DFT results

Within PW6B95-D3(BJ)//ωB97X-D3(BJ), MoCl<sub>4</sub> + CH<sub>3</sub>CH(CH<sub>3</sub>)OH → Mo(CH<sub>3</sub>CH(CH<sub>3</sub>)O)Cl<sub>3</sub> + HCl (protonolysis, gas phase) (remark: the same calculation in ωB97M-V missed its lab check on transition metals' reaction enthalpies) is found to have an enthalpy change of the reaction at 298 K of 5.3 kJ/mol. the electron-induced heterolytic cleavage MoSF<sub>4</sub> → MoF<sub>4</sub>⁺ + S⁻ in the gas phase was studied in ωB97M-V//ωB97X-D3(BJ) (remark: not checked against measurements; unsure, as CCSD(T) disagrees), where its thermodynamic energy threshold E<sub>thr</sub> at 0 K equals 10.86 eV. Within PBEsol (partly with r2SCAN force constants) + T-matrix and Boltzmann transport, a Li<sub>Ga</sub> center in beta-Ga<sub>2</sub>O<sub>3</sub> [C2/m] (Ga_tet site, -2 charge state, n<sub>def</sub> = 1×10²⁰ cm⁻³, scattering by free carriers not included) (remark: the same calculation in r2SCAN missed its lab check on dopants that give free carriers; the defect's scattering is probably a little low; the change in the bonds probably reaches beyond the atoms calculated) is found to have a mean phonon-defect scattering rate at 1.5 THz (force-constant perturbation only) of 2.1 ns⁻¹, a mean phonon-defect scattering rate at 2 THz (force-constant perturbation only) of 9.6 ns⁻¹, a mean phonon-defect scattering rate at 3 THz (force-constant perturbation only) of 42 ns⁻¹, a mean phonon-defect scattering rate at 4 THz (force-constant perturbation only) of 79 ns⁻¹ and a mean phonon-defect scattering rate at 6 THz (force-constant perturbation only) of 86 ns⁻¹. Within a collision-limit estimate on r2SCAN-D4//PBE0-D3(BJ), the gas-phase reaction In(NH2)2(NMe2) → In(NH2)(NMe2) + NH2 (remark: not checked against measurements) is found to have a log10 of the upper limit to the high-pressure-limit rate constant (s⁻¹) at 200 °C of -10.6, a log10 of the upper limit to the high-pressure-limit rate constant (s⁻¹) at 300 °C of -5.6 and a log10 of the upper limit to the high-pressure-limit rate constant (s⁻¹) at 400 °C of -2.0. Within r2SCAN+rVV10, the removal of one surface atom as H2O(g) on initially bare m-HfO<sub>2</sub>(-111) after adsorption of 1.5 HF/nm² (periodic surface cell, 1.31 nm² in area) (remark: not checked against measurements; an upper bound) is found to have a ΔE<sub>rem</sub> (minimum over sites found, any ligands supplied by the surface) of 2.42 eV. the gas-phase reaction Al(CH3)Br2 → Al(CH3)Br + Br was studied in a collision-limit estimate on ωB97M(2)//PBE0-D3(BJ) with Lindemann falloff (remark: not checked against measurements), where its upper-limit log10 k (k in s⁻¹) at 300 °C with 100 Pa of N<sub>2</sub> as bath gas equals -21.7. A Fe<sub>B</sub> center in cubic BN (charge state +1) was studied in r2SCAN + T-matrix (remark: not checked against measurements; the defect's scattering is probably a little low; a weak resonance can come from the cell's size), where its frequency of resonant phonon scattering equals 7.8 THz. Within PBE0-D3(BJ) on r2SCAN+rVV10 geometries, the reaction B-N + H2O → B-OH + H-N of one molecule with one B-N bond in amorphous Si<sub>28</sub>B<sub>24</sub>N<sub>54</sub>C<sub>8</sub>H<sub>10</sub> cell representing SiBCN with 8 at.% H (one reaction site selected for a low transition state, bond length 1.45 Å, 3 N on the attacked B, 1 H and 2 B on the leaving N, angles to that bond at N of 104° and 118°) (remark: the glass is a bond-switching model; this glass's gap and easiest reactions may be those of defects) is found to have a calculated zone-centre energy gap of the cell prior to the molecule's arrival of 4.09 eV and a calculated Γ-point band gap of the supercell in the pre-reaction complex of 4.56 eV. gaseous BeH2 was studied in PBE0-D3(BJ), where its Be-H bond length (central atom to ligand) equals 1.338 angstrom, its partial charge on the central Be from IAO population analysis equals 1.21 e and its net Bader charge on the Be center equals 1.69 e. InP (space group F-43m) doped with 6.1×10²⁰ cm⁻³ Mg occupying 3.12% of the In sublattice (periodic impurity array (q = 0), undoped r2SCAN+rVV10 latt. params., w/o SOC) was studied in LAK on r2SCAN geometries (remark: the same calculation in HSE06 missed its lab check), where its calculated bandgap shift upon doping, measured between the host-like band edges equals 0.043 eV. The step along [010] on the (100) surface of Rh [Fm-3m] (unreconstructed, one layer high, from the vicinal (501) surface with terraces 9.4 Å wide) was studied in DFT-PBEsol, where its relaxation-induced lowering of the step energy E<sub>step</sub> per repeat unit along the edge equals 91 meV, its additional missing neighbours per period along the step compared with the terraces (within 3.20 Å) equals 2, its periodicity L along the step direction equals 3.77 angstrom and its step height h equals 1.89 angstrom. a vacant Al site on the Al-terminated (112) facet of Al<sub>4</sub>Ca in the I4/mmm structure (without reconstruction, thermodynamically most stable termination) was studied in DFT-PBEsol (remark: not checked against measurements), where its effective formation energy with chemical potentials set by the stoichiometric bulk crystal at 300 °C equals 0.79 eV. The model's 17 O atoms bonded to three Al and one Ti in the amorphous Al2O3 in a stack of amorphous Al<sub>2</sub>O<sub>3</sub> sandwiched between TiN(001) electrodes was studied in PBEsol on r2SCAN geometries (remark: atoms' shifts narrowly missed their lab check; one small model of the interface; the stack has a lower, rebuilt form; the shift's zero is unsure by a few tenths of an eV), where its average initial-state contribution to the O 1s binding-energy shift, measured from the mean line 3 to 5.5 Å into the amorphous Al<sub>2</sub>O<sub>3</sub> from the metal equals 0.15 eV, its minimum initial-state O 1s core-level shift relative to the mean line in amorphous Al<sub>2</sub>O<sub>3</sub> 3 to 5.5 Å from the metal equals -0.28 eV and its maximum initial-state O 1s core-level shift relative to the mean line in amorphous Al<sub>2</sub>O<sub>3</sub> 3 to 5.5 Å from the metal equals 0.69 eV. Within rev-vdW-DF2 + harmonic transition-state theory, migration of atomic oxygen into the Al-terminated (001) face of θ-phase CuAl<sub>2</sub> (1.4 O atoms/nm², from the lowest-energy site within 2.15 Å below the surface to the lowest-energy site at a depth of 2.15–5 Å) (remark: not checked against measurements) is found to have a decimal logarithm of the rate constant k in reciprocal seconds at 200 °C of 1.2, a decimal logarithm of the rate constant k in reciprocal seconds at 300 °C of 3.3 and a decimal logarithm of the rate constant k in reciprocal seconds at 400 °C of 4.8. Within ωB97M-V//ωB97X-D3(BJ), the gas-phase dissociation ZrCl(OH)3 → Zr(OH)3 + Cl (remark: not checked against measurements) is found to have an energy required to break the bond at T = 0 K of 5.15 eV. Within r2SCAN + Landauer transport, substitutional Sn on Co sites at the Σ11 (113)[1-10] STGB in fluorite CoSi<sub>2</sub> (2.13 solutes per nm² of boundary) (remark: this method missed its lab check on pure metals' clean boundaries; may not be converged) is found to have a solute-induced increase in specific grain boundary resistance of 0.51 fΩ m², a specific resistance of 2.49 fΩ m², an average electron reflection coefficient of 66.7 % and a G/A (Landauer) of 0.2674 ×10¹⁵ S/m². Within DFT-r2SCAN, calcium- and hafnium-codoped wurtzite AlN, with 25% and 25% of cation sites occupied, respectively (zero external stress, random alloy modelled by one Al<sub>24</sub>Ca<sub>12</sub>Hf<sub>12</sub>N<sub>48</sub> SQS, no domain walls) (remark: not checked against measurements) is found to have a piezoelectric tensor element e33 of 2.38 C m⁻², a piezoelectric tensor element e31 of -0.61 C m⁻², a piezoelectric tensor element e15 of -0.27 C m⁻² and a piezoelectric modulus e<sub>31</sub>,f of a laterally clamped film of -2.26 C m⁻². A surface Si atom (bonded to 3 Si, and to O of the adsorbate; level with the adsorbate-free surface's top heavy atom) beside reacted MoO2Cl2 (turned into Cl2HMoO2 (with H from the slab, on Si)) on Si(110) surface with each outermost Si atom capped by one H atom (surface concentration Γ = 0.80 nm⁻²) was studied in r2SCAN on r2SCAN+rVV10 geometries (remark: other products may be lower), where its initial-state Bader charge of Si (no core hole) equals 0.62 e and its Bader atomic charge q(Si) in the core-hole final state, hole charge counted equals -0.35 e. Within rev-vdW-DF2 on r2SCAN+rVV10 geometries, the reaction P=O + NH3 → P(NH2)-OH of one molecule with one P=O bond in borophosphosilicate glass with three B and two P to 14 Si (modelled as Si28B6P4O75) (at one 1.45 Å bond picked as typical, with the attacked P bonded to O at 1.45, O at 1.56, O at 1.56 and O at 1.58 Å, and the double bond's O to 1 P) (remark: barely checked against measurements; the glass is a bond-switching model; other bonds change too; probably about 0.2 eV too low, to judge by coupled cluster on molecules; includes the molecule's move from another atom, where it may react more easily) is found to have a transition-state energy above the molecule's lowest state beside the bond of 1.31 eV. Within DFT-PBEsol, Ti migration by the vacancy mechanism in hexagonal La2O3 [P-3m1] (path: the lowest for long-range travel within one plane, on La's site, paired with a vacancy of La, charge -2) (remark: not checked against measurements) is found to have an activation barrier for hopping of 2.01 eV, a pressure derivative of the migration barrier, dE_m/dP of 15.1 Å³, a strain derivative of the migration barrier for biaxial strain in the (001) plane (tensile positive) of -127 meV/%, a (∂E<sub>m</sub>/∂ε)_min over orientations, uniaxial stress along [100], tension positive of -110 meV/% and a max. dE_m/dε over orientations (uniaxial stress ∥ [100], tensile ε > 0) of 123 meV/%. Within r2SCAN with HSE06 band edges + a polaron self-interaction correction, Li on Ga's site in ZnInGaO4 [R3m] (remark: the host's gap may be too narrow; the carriers probably lie mostly on the host's atoms) is found to have an ε(-/2-) − E<sub>v</sub> of 1.79 eV and an E<sub>c</sub> − ε(-/2-) of 1.24 eV. Within r2SCAN+rVV10//rev-vdW-DF2, the reaction Ta((CH3)3CN)(N(CH3)2)2(NH2)* → Ta((CH3)3CN)(N(CH3)2)2(NH)* + H* on N-terminated ε-TaN(10-11) (remark: this method puts whole depositions too far uphill) is found to have a reaction energy with each species adsorbed separately of -1.02 eV. gaseous MoOCl2⁻ (doublet, anion of: dichlorooxomolybdenum) was studied in r2SCAN-D4//ωB97X-D3(BJ), where its relative electronic energy of the quartet state (doublet = 0) equals 0.11 eV. Within a collision-limit estimate on ωB97M(2)//PBE0-D3(BJ), the gas-phase reaction SiMeF3 → SiMeF2 + F (remark: not checked against measurements) is found to have a log10 of the upper limit to the high-pressure-limit rate constant (s⁻¹) at 200 °C of -57.2, a log10 of the upper limit to the high-pressure-limit rate constant (s⁻¹) at 300 °C of -44.1 and a log10 of the upper limit to the high-pressure-limit rate constant (s⁻¹) at 400 °C of -34.9.